Calculated properties

(10-10) ZrTiN2 surface [R-3m], film 4.5 angstroms in thickness / PET-OMAD-S (machine-learned potential) / surface energy γ 2.96 J/m²
BaCaW2O8 [I-4], Y substituting for Ca, 1 in 4 / GGA-PBEsol / total spin moment per cell 1 μ_B / highest spin magnetic moment among all atomic sites 0.128 μ_B
(1 1 0) MnNiAl2 surface [P4/mmm], film 5.9 angstroms in thickness / GGA-PBE / work function φ 4.66 eV
Al2PN, two-dimensional crystal / DFT-LDA / E_vac − E_VBM 4.83 eV
GaP [R-3m], (0001) surface, 6.4 Å film / r²SCAN / E_vac − E_CBM 2.83 eV; vs observed: GaP (cubic, F-43m): electron affinity = 3.8 eV
(1 1 0) zincblende InSb surface, film 9.2 angstroms in thickness / DFT-LDA / calculated Eg 0.75 eV; vs observed: bulk InSb (sphalerite, F-43m): band gap = 0.17 eV (300 K, direct)
HfTiO4 [C2/m], neutral missing hafnium atom, 36-site supercell / HSEsol / calculated largest energy gap near the Fermi level 2.207 eV / calculated gap between the highest occupied and lowest unoccupied levels 1.280 eV / total spin moment per cell 2 μ_B / highest spin magnetic moment among all atomic sites 0.492 μ_B; vs observed: HfTiO4 (orthorhombic, Pbcn): optical gap = 3.42 eV (film, as deposited, indirect allowed transition, XPS Hf:Ti 0.48:0.52, optical absorption)
YScN2 [P3m1] / SevenNet-0 (machine-learned potential) / VRH shear modulus G 100.5 GPa / Hill-averaged Young's modulus 254.2 GPa / C11 312.7 GPa / C12 118.9 GPa / C13 112.1 GPa / C33 315.3 GPa
Cs2MnNiI6 [P-3m1] / B3LYP / calculated gap between the highest occupied and lowest unoccupied levels 2.582 eV / highest spin magnetic moment among all atomic sites 4.459 μ_B
(11-20) SrBiSbO6 surface [P312], film 8.2 angstroms in thickness / HSE06@PBE / E_vac − E_CBM 5.65 eV
wurtzite AlN [P63mc] / PBE0@PBE / calculated largest energy gap near the Fermi level 6.023 eV / calculated gap between the highest occupied and lowest unoccupied levels 6.023 eV; vs observed: band gap = 6.0 eV (hexagonal)
Ba3C [P63/mcm] / MACE-MPA-0 (machine-learned potential) / heat of formation 0.36 eV per atom
In2GaAs3 [Cm], neutral indium on the gallium site, 30-site supercell / r²SCAN / calculated largest energy gap near the Fermi level 0.292 eV / calculated gap between the highest occupied and lowest unoccupied levels 0.292 eV
CuPt-ordered Ga2PAs, neutral missing gallium atom (next to 3 As and 1 P), 28-atom supercell, referenced to the pure elements / rSCAN (remark: doubtful: it includes the strain energy of another functional's geometry) / formation enthalpy 4.21 eV
PdSeS [Pca21], (010) surface, 17.6 Å film / r²SCAN / E_vac − E_CBM 4.39 eV
SrCa2F6 [I4/mmm] / GGA-PBEsol / heat of formation -3.93 eV per atom